Calculated properties

a mean-field microkinetic model on rev-vdW-DF2 (worse than guessing on published processes) run on three-reactant thermal ALD of rhodium on the Rh(111) facet, with a [RhCl(PF₃)₂]2 dose, then an O₂ dose, then a H₂ dose, doses: 10 Pa for 2 s then 100 Pa for 10 s then 100 Pa for 10 s, with 5 s purges (remark: this model missed its lab check; by-products leave only because the model's crowding weakens their binding; self-limited growth) finished: net GPC (Rh, 200 °C) = 4.3 atoms/nm², net GPC (Rh, 300 °C) = 7.6 atoms/nm², net GPC (Rh, 400 °C) = 8.2 atoms/nm²
a mean-field microkinetic model on RPBE//rev-vdW-DF2 (worse than guessing on published processes) run on thermal ALD of RhSi on Si-terminated MnP-type RhSi(011) (axes b < a < c) from Rh(C2H4)2Cp, then Si2H6, doses: 10 Pa for 2 s then 100 Pa for 10 s, with 5 s purges (remark: this model missed its lab check; the model has no sink for the precursor's carbon, so any that stays limits growth; no growth of RhSi; that may be false, as this functional puts deposition too far uphill; not yet steady) finished: net GPC (Rh, 100 °C) = 0.00 atoms/nm², net GPC (Si, 100 °C) = 0.014 atoms/nm²